Computed values

- gaseous SeMe⁺, triplet, cation of: methylselenium: ωB97M-V//ωB97X-D3(BJ) (remark: the singlet is spin-contaminated, so the true gap is probably about twice this) electronic energy of the singlet state with respect to the triplet state 0.39 eV
- B2 ScRu (Pm-3m), averaged over orientations, single crystal with fully diffuse surfaces: r2SCAN + spin-orbit coupling + a Boltzmann size-effect model (remark: not checked against measurements; its bulk resistivity comes from a calculation that missed its lab check) 295 K resistivity of a square nanowire, 5 nm × 5 nm cross-section 21.6 micro-ohm cm, 295 K resistivity of a square nanowire, 10 nm × 10 nm cross-section 14.2 micro-ohm cm, 295 K resistivity of a square nanowire, 20 nm × 20 nm cross-section 10.5 micro-ohm cm, 295 K resistivity of a square nanowire, 50 nm × 50 nm cross-section 8.36 micro-ohm cm
- near-interface oxygen vacancy in a-Al2O3/a-SiO2, 5.9 Å from interface 2 in a-SiO2, coordinated by 2 Si: TASK (remark: one site in one model; a metastable level in HSE06; not converged with the cell's size; the same calculation in HSE06 missed its lab check) ε(+2/+1) − E_VBM, a-Al2O3 2.29 eV, ε(+1/0) − E_VBM, a-Al2O3 0.01 eV
- Zn(CH2)(CH3) + CH4 abstraction channel of the gas-phase Zn(CH3)2 + CH3 reaction: PBE0-D3(BJ)//ωB97X-D3(BJ) (remark: the same calculation in ωB97M-V missed its lab check on activation energies) activation enthalpy at 298 K relative to the separated reactants on the doublet surface 36.6 kJ/mol
- elementary step cyclo[CCH2CH2CHCH(O)CH2CH2CH]* + O* -> cyclo[CCCH2CH2CH(O)CHCH2CH2]* + OH* on the Ir(211) surface: r2SCAN+rVV10//rev-vdW-DF2 (remark: the same calculation in rev-vdW-DF2 missed its lab check) E_TS − E_IS, with the reactants adsorbed separately as the initial state 1.80 eV
- amorphous InZnO_x (In/Zn = 1/1), O atom (bonded to 1 In and 3 Zn; 3.27 Å from the defect) at an O vacancy holding one H (charge +1; as H on metal; the missing O was bonded to 4 In; nearest metals In at 2.1 Å, In at 2.2 Å, In at 2.2 Å, In at 2.4 Å and Zn at 3.5 Å): r2SCAN (remark: not checked against measurements; a learned potential made the glass; without the cell's charged background, about 0.2 eV higher per unit of positive charge; with the core hole its sign may differ) ΔE_B(O 1s, initial state) with respect to the pristine-film O average -0.01 eV, O 1s binding energy shift in the initial-state approximation, relative to the same atom without the defect -0.01 eV
- dissociation of adsorbed BH2F into adsorbed BH2 and F on Rh(211): harmonic transition-state theory on RPBE//rev-vdW-DF2 (remark: only an estimate, as no saddle converged) decadic logarithm of the forward rate coefficient in s⁻¹ at 200 °C -10.6, decadic logarithm of the forward rate coefficient in s⁻¹ at 300 °C -6.5, decadic logarithm of the forward rate coefficient in s⁻¹ at 400 °C -3.5, lg(k_rev/s⁻¹) at 300 °C, site-normalised, unit coverages -1.3, base-10 logarithm of the reactive sticking coefficient at 300 °C -8.9
- tin cluster (n = 4) on a bare alpha-phase Al2O3(0001) substrate, most favorable adsorption geometry found, cluster unreacted with the surface: rev-vdW-DF2 (remark: the same calculation in r2SCAN+rVV10 missed its lab check; the program warned about an electronic state; the flat form isn't level) average energy per atom needed to remove all atoms of the cluster from the surface to vacuum as free atoms 2.94 eV
- lanthanum- and germanium-doped Pca2_1 HfO2 with the two dopants on 12.5% and 6.25% of the cation sites respectively and 3.12% of the O sites vacant for charge compensation, zero stress, one Hf26La4Ge2O62 special quasirandom structure (SQS): r2SCAN (remark: the polar phase is strongly distorted; the cell is held, and may deform if free) tr(ε^S)/3 (static, relative) 24.9, static dielectric tensor component ε_11 at fixed strain, with 1 along the long axis a 19.8, static dielectric constant along b at fixed strain 26.3, low-frequency dielectric constant along [001], the polar axis, at constant strain 28.5
- wurtzite AlN with Ga on 12.5% of the cation sites and Y on 12.5% of the cation sites, stress-free, one quasi-random Al36Ga6Y6N48 cell: LDA (remark: the same calculation in r2SCAN+rVV10 missed its lab check) thickness coupling coefficient kt² 9.8 %
- BH2OC(CH3)(CHC(CH3)(O))* → acac* + BH2* on Co(0001), acac: acetylacetonate: r2SCAN+rVV10//rev-vdW-DF2 (remark: not checked against measurements) reaction energy for separately adsorbed reactants and products 0.36 eV
- clean Si(001)-2×1 with a single Ga atom at the nearest non-bonded equivalent surface site, reaction SiH2Cl2(g) → SiHCl2* + H* (dissociative adsorption) at the two atoms of one dimer (bare Si and bare Si), A = 2.36 nm² per surface cell: r2SCAN+rVV10 (remark: this method missed its lab check on barriers) surface reaction barrier from the adsorbed reactant, E_act 0.36 eV, energy of the transition state above the separated reactants -0.22 eV, reverse activation barrier E_a(rev) 2.18 eV, overall energy barrier (largest rise from any state to a later one) 0.36 eV
- the gas-phase dissociation ZrCl4(PMe3)⁺ → ZrCl3(PMe3) + Cl⁺: ωB97M-V//ωB97X-D3(BJ) (remark: not checked against measurements) E_diss at 0 K 9.17 eV
- the aqueous cleavage of the Si-N bond of Si(OH)3-N(SiH3)2 (a cluster model of silicon nitride) by water, 3 further explicit waters, in pure water, associative path: ωB97M-V/SMD//B3LYP-D4 (remark: this method missed its lab check; in ωB97M-V/SMD it lies below a neighboring minimum, so is no barrier from that side) G_rel of the 1st TS (Si–O formation with 2-fold H transfer, 25 °C, separated reactants as reference) 95.0 kJ/mol
- freestanding HfO2 membrane with (001) faces and 4 cation layers, derived from the polar oIII polymorph (Pca2_1), c as the polar axis, unpassivated, surface polarity assigned as cleaved: r2SCAN on r2SCAN+rVV10 geometries (remark: not checked against measurements) energy of the uncleaved crystal above the bulk monoclinic phase (space group P21/c) 61.7 meV per cation
- TaIrSi (Pnma, No. 62), structure optimized with r2SCAN, axes chosen so that c > a > b: r2SCAN + spin-orbit coupling resistivity–mean free path product for transport along a, constant-λ approximation 52.7 ×10⁻¹⁶ Ω m², (ρ₀λ)_b, constant mean free path 41.4 ×10⁻¹⁶ Ω m², (ρ₀λ)_c, constant mean free path 73.9 ×10⁻¹⁶ Ω m², product of bulk resistivity and electron mean free path ρ_0λ (constant λ, conductivity averaged over directions) 52.9 ×10⁻¹⁶ Ω m²
- clean RuAl(110) slab, surface Ru atom (bonded to 6 Al and 4 Ru, and to N of the adsorbate; 0.3 Å above the adsorbate-free surface's top heavy atom; one of 2 alike) beside intact adsorbed ZrCp(NMe2)3, adsorbate coverage of 1.00 per nm²: PBEsol ΔSCF on r2SCAN+rVV10 geometries (remark: its lab check passed, but had no case like this; its calibration, in a metal, may not carry over) Ru 3d5/2 core-electron binding energy (CEBE) from E_F on a scale anchored to one measured line 278.97 eV
- gaseous HfCl4(py), name: tetrachloro(pyridine)hafnium: binary-encounter-Bethe (BEB) theory on Hartree-Fock orbitals with an ωB97M-V threshold (remark: not checked against measurements; Hartree-Fock's electronic state may differ from DFT's) electron-impact ionisation rate coefficient for Maxwellian electrons at kT = 2 eV 4e-16 m³/s, electron-impact ionisation rate coefficient for Maxwellian electrons at kT = 3 eV 4.1e-15 m³/s, electron-impact ionisation rate coefficient for Maxwellian electrons at kT = 5 eV 3.1e-14 m³/s, electron-impact ionisation rate coefficient for Maxwellian electrons at kT = 10 eV 1.7e-13 m³/s
- OH-terminated α-cristobalite SiO2(101) bearing 4.9 single Si–OH groups per square nanometer, C atom (in C6H17HfN2O2; bonded to 3 H and C; one of 2 alike) of the adsorbed product of the step O-Hf(NEtMe)3* + H2O2 → O-Hf(NEtMe)2(OOH)* + HNEtMe (earlier: Hf(NEtMe)4 binds at O-H and loses NEtMe as HNEtMe), adsorbate coverage of 0.61 per nm²: r2SCAN ΔSCF on r2SCAN+rVV10 geometries (remark: its lab check passed, but had no case like this; the product may have lower forms) C 1s XPS peak position on a binding-energy scale zeroed at the adsorbate-free surface's vacuum level and calibrated with one measured line 289.74 eV
- F⁻-mediated splitting of SiH(GeH3)(SiH3)-GeH3 (SiGe model cluster) at its Si–Ge bond under aqueous conditions, 3 additional explicit waters, etchant concentration 1 mol/L, associative mechanism, alternative to the lowest-energy path located: r2SCAN-D4/SMD//B3LYP-D4 (remark: this method missed its lab check; rough, as a constrained structure stands in for a saddle; ωB97M-V's barriers for Ge and SiGe are far above those from measured etch rates) Gibbs free energy barrier at 25 °C (largest rise from the reactants or any preceding minimum) 94.1 kJ/mol
- bare amorphous InGaZnO4 substrate, surface O atom (bonded to Ga, and to C of the adsorbate; 0.3 Å above the adsorbate-free surface's top heavy atom) beside intact adsorbed C2H4, adsorbate coverage of 0.86 per nm²: HSE06 ΔSCF on r2SCAN+rVV10 geometries (remark: its lab check passed, but had no case like this; one small patch, and a learned potential made the glass; a bond of the surface opens) O 1s XPS peak position on a binding-energy scale zeroed at the adsorbate-free surface's vacuum level and calibrated with one measured line 536.51 eV, O 1s binding energy shift relative to the substrate peak 0.46 eV
- amorphous InZnO_x (In/Zn = 2/1), O atom (bonded to 3 In and 1 Zn; 3.26 Å from the defect) at an O vacancy holding one H (charge +1; as H on metal; the missing O was bonded to 3 In and 1 Zn; nearest metals Zn at 2.2 Å, In at 2.2 Å, In at 2.3 Å, In at 2.3 Å and Zn at 3.4 Å): r2SCAN (remark: such values missed their lab check; a learned potential made the glass) C_Q (e²qQ/h) of ¹⁷O -2.02 MHz, η (EFG) 0.82
- m-ZrO2, Ti_Zr center, charge 0, atom: O with 1 Ti at 1.88 Å and 2 Zr at 2.14 to 2.21 Å, 1.9 Å from the defect: PBEsol ΔSCF on r2SCAN geometries (remark: such values missed their lab check) O 1s core-level shift relative to the same site in the perfect crystal 0.12 eV, ΔE_B(O 1s) relative to the perfect-crystal O site average -0.10 eV
- Zr5AlPb3 (P6_3/mcm, No. 193), crystal structure from r2SCAN: r2SCAN + spin-orbit coupling v_F (Fermi-surface average) 3.11 ×10⁵ m/s